Simulation summary

| Formula | System | Theory | Remark | EB(S 2p3/2) (adsorbate-free surface E_vac = 0, calibrated to one experimental line) [eV] |
|---|---|---|---|---|
| pristine p(2×2)-reconstructed Ge(100) with buckled dimers | S atom (in SH; bonded to H, and to Ge of the surface) of the adsorbed product of the step H2S → SH* + H* (H2S dissociates at a bond to H), surface coverage 0.78 nm⁻² | PBEsol ΔSCF on r2SCAN+rVV10 geometries | its lab check passed, but had no case like this; the product may have lower forms | 166.75 |